Calculated properties

formula; case; functional; remark; result
amorphous oxide with a metal composition of In:Ga:Zn = 5:1:3; "O atom (bonded to 3 In and 1 Zn; 2.91 Å from the defect) at interstitial H (charge -1; as H on metal; nearest metals In at 1.8 Å, In at 2.1 Å, Zn at 2.3 Å, In at 3.2 Å and In at 3.3 Å)"; HSE06 on r²SCAN geometries; "such values missed their lab check; a learned potential made the glass; usually not the lowest form at this charge; includes a lasting rearrangement of the glass; the sign means little, as η is near 1"; quadrupole coupling C_Q of ¹⁷O 1.50 MHz
amorphous oxide with a metal composition of In:Ga:Zn = 1:3:6; "O atom (bonded to 1 Ga and 2 Zn; 1.78 Å from the defect) at interstitial H (charge +1; as a hydroxyl; nearest metals Zn at 2.4 Å, Zn at 2.5 Å, Zn at 2.5 Å, Zn at 2.6 Å and Ga at 2.8 Å)"; LAK on r²SCAN geometries; "such values missed their lab check; a learned potential made the glass"; quadrupole coupling C_Q of ¹⁷O -3.40 MHz
amorphous InGaZnO4 (cooled at 270 K/ps); "O atom (bonded to 2 In and 2 Zn; 3.35 Å from the defect) at an O vacancy (charge +2; the missing O was bonded to 1 Ga and 2 Zn; nearest metals Zn at 2.2 Å, Zn at 2.4 Å, Ga at 2.5 Å, Ga at 2.7 Å and Ga at 2.7 Å)"; r²SCAN; "such values missed their lab check; a learned potential made the glass; includes a lasting rearrangement of the glass; the sign means little, as η is near 1"; "quadrupole coupling C_Q of ¹⁷O 3.08 MHz; field-gradient asymmetry η 0.95"
amorphous oxide with a metal composition of In:Ga:Zn = 1:3:2; "O atom (bonded to 2 Ga and 1 Zn; 3.44 Å from the defect) at interstitial H (charge -1; as a hydroxyl; nearest metals Ga at 2.3 Å, Zn at 2.5 Å, Ga at 2.8 Å, Zn at 2.8 Å and Ga at 2.9 Å)"; LAK on r²SCAN geometries; "such values missed their lab check; a learned potential made the glass; metals trap two of the electrons, and in HSE06 such forms are almost never as stable as charge +1"; quadrupole coupling C_Q of ¹⁷O 5.24 MHz
amorphous oxide with a metal composition of In:Ga:Zn = 1:1:2; "O atom (bonded to 1 In, 1 Ga and 1 Zn; 2.72 Å from the defect) at an O vacancy holding two H (charge 0; as two H on metals; the missing O was bonded to 1 In, 1 Ga and 2 Zn; nearest metals In at 1.9 Å, Zn at 2.4 Å, Zn at 2.4 Å, Ga at 2.7 Å and Zn at 3.4 Å)"; HSE06 on r²SCAN geometries; "such values missed their lab check; a learned potential made the glass; includes a lasting rearrangement of the glass; the sign means little, as η is near 1"; quadrupole coupling C_Q of ¹⁷O 3.67 MHz
amorphous oxide of Ga and Zn in the atomic ratio 1:1; O atom (bonded to 1 Ga and 3 Zn at 1.91 to 1.98 Å), defect-free, melt-quenched sample 1; LAK on r²SCAN geometries; "such values missed their lab check; a learned potential made the glass"; quadrupole coupling C_Q of ¹⁷O 1.76 MHz
amorphous oxide with a metal composition of In:Ga:Zn = 2:2:1; O atom (bonded to 1 In and 2 Ga at 1.81 to 2.07 Å), defect-free, melt-quenched sample 1; HSE06 on r²SCAN geometries; "such values missed their lab check; a learned potential made the glass"; quadrupole coupling C_Q of ¹⁷O 5.87 MHz
amorphous oxide of In and Zn in the atomic ratio 1:1; "O atom (bonded to 4 In; to 3 In without the defect; 3.47 Å from the defect) at an O vacancy holding one H (charge +1; as H on metal; the missing O was bonded to 4 In; nearest metals In at 2.1 Å, In at 2.1 Å, In at 2.4 Å, In at 2.5 Å and In at 3.6 Å)"; LAK on r²SCAN geometries; "such values missed their lab check; a learned potential made the glass"; quadrupole coupling C_Q of ¹⁷O 2.98 MHz
amorphous oxide with a metal composition of In:Ga:Zn = 2:1:1; O atom (bonded to 1 In, 1 Ga and 1 Zn at 1.82 to 2.09 Å), defect-free, melt-quenched sample 1; HSE06 on r²SCAN geometries; "such values missed their lab check; a learned potential made the glass"; quadrupole coupling C_Q of ¹⁷O 5.79 MHz
amorphous oxide with a metal composition of In:Ga:Zn = 2:1:3; "O atom (bonded to 2 In and 1 Zn; to 3 In and 1 Zn without the defect; 2.95 Å from the defect) at an O vacancy (charge +2; the missing O was bonded to 1 In and 2 Zn; nearest metals Zn at 2.2 Å, Zn at 2.3 Å, In at 2.4 Å, Zn at 3.1 Å and In at 3.1 Å)"; r²SCAN; "such values missed their lab check; a learned potential made the glass"; "quadrupole coupling C_Q of ¹⁷O 5.58 MHz; field-gradient asymmetry η 0.14"
amorphous In-Ga oxide (In:Ga = 1:1); O atom (bonded to 3 In at 2.03 to 2.14 Å), defect-free, quenched sample 3; HSE06 on r²SCAN geometries; "such values missed their lab check; a learned potential made the glass"; quadrupole coupling C_Q of ¹⁷O 4.61 MHz
amorphous oxide with a metal composition of In:Ga:Zn = 4:1:1; "O atom (bonded to 3 In and 1 Ga; 2.71 Å from the defect) at an O vacancy holding two H (charge +2; as one H on metal and a hydroxyl; the missing O was bonded to 2 In, 1 Ga and 1 Zn; nearest metals In at 1.6 Å, Ga at 2.4 Å, In at 2.5 Å, Zn at 2.8 Å and In at 3.7 Å)"; LAK on r²SCAN geometries; "such values missed their lab check; a learned potential made the glass"; quadrupole coupling C_Q of ¹⁷O 2.40 MHz
amorphous In-Ga-Zn oxide (In:Ga:Zn = 1:4:1); O atom (bonded to 3 Ga at 1.81 to 1.90 Å), defect-free, quenched sample 2; LAK on r²SCAN geometries; "such values missed their lab check; a learned potential made the glass"; quadrupole coupling C_Q of ¹⁷O 5.14 MHz
amorphous oxide of Ga and Zn in the atomic ratio 5:1; O atom (bonded to 2 Ga and 1 Zn at 1.82 to 1.90 Å), defect-free, melt-quenched sample 1; LAK on r²SCAN geometries; "such values missed their lab check; a learned potential made the glass"; quadrupole coupling C_Q of ¹⁷O 5.62 MHz
In2O3 (amorphous); "O atom (bonded to 3 In; 1.99 Å from the defect) at interstitial H (charge +1; as a hydroxyl; nearest metals In at 2.7 Å, In at 2.8 Å, In at 3.1 Å, In at 3.2 Å and In at 3.2 Å)"; LAK on r²SCAN geometries; "such values missed their lab check; a learned potential made the glass; includes a lasting rearrangement of the glass"; quadrupole coupling C_Q of ¹⁷O 3.23 MHz
amorphous oxide of In and Ga in the atomic ratio 3:1; "O atom (bonded to 2 In and 1 Ga; 3.63 Å from the defect) at interstitial H (charge -1; as a hydroxyl; nearest metals In at 2.6 Å, In at 2.8 Å, In at 2.8 Å, In at 2.9 Å and Ga at 3.0 Å)"; LAK on r²SCAN geometries; "such values missed their lab check; a learned potential made the glass; the structure isn't a minimum in HSE06; it may ionize in a larger cell; metals trap two of the electrons, and in HSE06 such forms are almost never as stable as charge +1; includes a lasting rearrangement of the glass"; quadrupole coupling C_Q of ¹⁷O 4.41 MHz
amorphous In-Ga-Zn oxide (In:Ga:Zn = 2:1:2); "O atom (bonded to 2 In, 1 Ga and 1 Zn; 3.53 Å from the defect) at an O vacancy holding two H (charge +2; as one H on metal and a hydroxyl; the missing O was bonded to 2 In and 2 Zn; nearest metals In at 2.2 Å, In at 2.6 Å, Zn at 2.7 Å, Zn at 3.0 Å and In at 3.8 Å)"; r²SCAN; "such values missed their lab check; a learned potential made the glass; the structure isn't a minimum in HSE06; the sign means little, as η is near 1"; "quadrupole coupling C_Q of ¹⁷O -0.73 MHz; field-gradient asymmetry η 0.99"
amorphous oxide of Ga and Zn in the atomic ratio 1:2; "O atom (bonded to 2 Ga and 1 Zn; 2.28 Å from the defect) at an O vacancy (charge +2; the missing O was bonded to 2 Ga and 2 Zn; nearest metals Ga at 2.1 Å, Zn at 2.4 Å, Zn at 2.8 Å, Ga at 3.0 Å and Zn at 3.4 Å)"; r²SCAN; "such values missed their lab check; a learned potential made the glass; includes a lasting rearrangement of the glass"; "quadrupole coupling C_Q of ¹⁷O 5.61 MHz; field-gradient asymmetry η 0.64"
amorphous oxide with a metal composition of In:Ga:Zn = 4:2:3; "O atom (bonded to 2 In and 1 Zn; to 3 In and 1 Zn without the defect; 2.54 Å from the defect) at an O vacancy holding one H (charge +1; as H on metal; the missing O was bonded to 1 In, 1 Ga and 2 Zn; nearest metals Ga at 1.7 Å, Zn at 2.1 Å, In at 2.5 Å, Zn at 2.8 Å and Zn at 3.5 Å)"; LAK on r²SCAN geometries; "such values missed their lab check; a learned potential made the glass"; quadrupole coupling C_Q of ¹⁷O 4.48 MHz
amorphous In-Ga oxide (In:Ga = 1:2); O atom (bonded to 3 Ga at 1.83 to 2.06 Å), defect-free, quenched sample 1; LAK on r²SCAN geometries; "such values missed their lab check; a learned potential made the glass"; quadrupole coupling C_Q of ¹⁷O 4.15 MHz
amorphous oxide of In and Zn in the atomic ratio 1:3; "O atom (bonded to 1 In and 3 Zn; 3.78 Å from the defect) at interstitial H (charge +1; as a hydroxyl; nearest metals Zn at 2.5 Å, Zn at 2.5 Å, Zn at 2.6 Å, Zn at 2.6 Å and Zn at 2.6 Å)"; HSE06 on r²SCAN geometries; "such values missed their lab check; a learned potential made the glass; includes a lasting rearrangement of the glass"; quadrupole coupling C_Q of ¹⁷O -2.67 MHz
amorphous oxide with a metal composition of In:Ga:Zn = 1:1:4; "O atom (bonded to 2 In and 1 Zn; 2.56 Å from the defect) at an O vacancy holding one H (charge -1; as H on metal; the missing O was bonded to 1 In, 1 Ga and 1 Zn; nearest metals Ga at 2.0 Å, In at 2.1 Å, Zn at 2.4 Å, In at 3.2 Å and Zn at 3.5 Å)"; HSE06 on r²SCAN geometries; "such values missed their lab check; a learned potential made the glass; it may ionize in a larger cell; metals trap two of the electrons, and in HSE06 such forms are almost never as stable as charge +1"; quadrupole coupling C_Q of ¹⁷O 4.52 MHz
amorphous oxide with a metal composition of In:Ga:Zn = 1:2:1; O atom (bonded to 2 In and 1 Ga at 1.86 to 2.17 Å), defect-free, melt-quenched sample 3; r²SCAN with semicore states; "such values missed their lab check; a learned potential made the glass"; quadrupole coupling C_Q of ¹⁷O 3.76 MHz
amorphous In-Ga-Zn oxide (In:Ga:Zn = 10:1:1); "O atom (bonded to 4 In; 2.60 Å from the defect) at interstitial H (charge +1; as a hydroxyl; nearest metals In at 2.7 Å, In at 2.7 Å, In at 2.8 Å, In at 2.8 Å and In at 2.9 Å)"; LAK on r²SCAN geometries; "such values missed their lab check; a learned potential made the glass"; quadrupole coupling C_Q of ¹⁷O -1.67 MHz